First-principles data

crystal  system  method  remark  result
interstitial nitrogen just below the scandium-terminated (010) surface of ScSi  axes c < a < b, 1.7 N atoms/nm², most stable site 2.15 to 4.3 Å deep  rev-vdW-DF2  this method missed its lab check on pure metals; run without spin, though it may be magnetic  N absorption energy E_abs referenced to gas-phase NH3 − 3/2 H2 (negative values are exothermic) -0.29 eV
a-InZnO (In:Zn = 1:3)  O atom (bonded to 1 In and 3 Zn; 2.88 Å from the defect) at an O vacancy (charge +2; the missing O was bonded to 1 In and 3 Zn; nearest metals Zn at 2.3 Å, In at 2.3 Å, Zn at 2.6 Å, Zn at 2.7 Å and Zn at 2.7 Å)  LAK on r2SCAN geometries  such values missed their lab check; a learned potential made the glass  ¹⁷O quadrupole coupling C_Q (eQV_zz/h) 1.68 MHz
diamond (C)  O–Sn complex (O_C–Sn_C), charge +1, spin 1/2, about Cs symmetry, nucleus: C with 3 C at 1.49 to 1.51 Å, with the most spin  HSE06 hybrid DFT  -  A_iso(¹³C) 128 MHz; ¹³C anisotropic hyperfine parameter b (A∥ = a + 2b) 73.1 MHz; net spin within the atom's Voronoi cell 0.631 electrons; s-orbital spin population in the atom's PAW sphere 0.031 electrons; l = 1 component of the spin population in the atom's PAW sphere 0.399 electrons
non-crystalline In–Ga–Zn oxide with [In]:[Ga]:[Zn] = 1:4:1  Ga atom (bonded to 5 O at 1.84 to 2.12 Å), defect-free, quenched sample 8  r2SCAN meta-GGA  such values missed their lab check; a learned potential made the glass  C_Q(⁷¹Ga) 9.1 MHz; electric field gradient asymmetry parameter 0.81
NH3* + O* → NH2* + OH* step on C54-structured TiSi2(131) with Si/Ti termination, Miller indices referred to axes a < b < c  -  optB88-vdW//rev-vdW-DF2  the same calculation in rev-vdW-DF2 missed its lab check  E_TS − E_IS, with the reactants adsorbed separately as the initial state 1.24 eV
bare Ge(100), with buckled dimers (p(2×2))  C atom (bonded to 2 C and O) of intact adsorbed hexafluoroacetylacetone (enol), coverage 0.78 per nm²  HSE06 ΔSCF on r2SCAN+rVV10 geometries  not checked against measurements; less sure, as electrons probably drifted into a level that the hole pulls down  C 1s core-level shift (CLS) with respect to the C atom of the free Hhfac molecule that is bonded to O and 2 C and lies 1.23, 1.43 and 1.54 Å from its heavy neighbours -3.73 eV
(101)-oriented alpha-cristobalite SiO2 with 4.9 Q3 Si-OH surface sites per nm²  band of the O-H stretch of weakly hydrogen-bonded OH bonded to Si (the higher in wavenumber of 2 such; 2 modes per cell) at the reacting site before the step Mo(CO)6 → Mo(CO)5* + CO, 1.6 nm² cell  DFT (PBEsol)  such values missed their lab check in r2SCAN+rVV10  mean harmonic wavenumber weighted by IR intensity 3586 cm^-1
the aqueous cleavage of the In-O bond of In(OH)2(H2O)-OZn(OH)(H2O)2 (a cluster model of an oxide of In, Ga, Zn or Sn, such as IGZO or ITO) by water  3 further explicit waters, in pure water, hydrolysis  ωB97M-V/C-PCM//B3LYP-D4  this method missed its lab check; the metal has fewer neighbors than in many solids, so may react far more easily than its film; the metal may hold too few waters; ωB97M-V's barriers on metals are below measured ones; forms with a further bridge, which can be much lower, were left out  maximum Gibbs energy rise from the reactants or any minimum to a later transition state at 25 °C 34.8 kJ mol⁻¹; log10 of the pseudo-first-order Eyring rate constant per bond in s⁻¹ at 25 °C in pure water 6.7
the aqueous cleavage of the Si-N bond of Si(NH2)F2-NHSiH3 (a cluster model of silicon nitride) by OH⁻ with N(CH3)4⁺  3 further explicit waters, etchant at 1 mol/L, its parts already together, associative path  PBE0-D3(BJ)/SMD//B3LYP-D4  this method missed its lab check; in ωB97M-V/SMD it lies below a neighboring minimum, so is no barrier from that side  ΔG‡ for Si-N cleavage with H transfer via TS3 measured from the separated reactants at 25 °C 2.4 kJ mol⁻¹
SiCl3OH adsorbed on (112)-oriented, Si-terminated tetragonal WSi2 after prior adsorption of 12.9 O atoms/nm²  1.24 nm² cell  r2SCAN+rVV10//rev-vdW-DF2  the same calculation in rev-vdW-DF2 missed its lab check on clean surfaces; the surface itself rearranges; it may split as it lands; may include a further rebuilding of the surface; it binds differently on the clean surface  shift in adsorption energy vs. the clean surface (positive if weaker) -0.56 eV
gaseous WHCl4  name: tetrachlorohydridotungsten  binary-encounter-Bethe (BEB) theory on G0W0 levels//ωB97X-D3(BJ)  not checked against measurements  σ_max (total electron-impact ionization) 19.1 Å²; electron kinetic energy at the ionisation cross-section peak (E_peak) 68 eV
bare (-111) surface of monoclinic HfO2  Al atom (bonded to 3 Cl, and to O of the surface) of intact adsorbed AlCl3, coverage 0.76 per nm²  PBEsol ΔSCF on r2SCAN+rVV10 geometries  not checked against measurements  XPS chemical shift of Al 2p3/2 vs. Al bonded to 3 Cl in AlCl3(g) -2.70 eV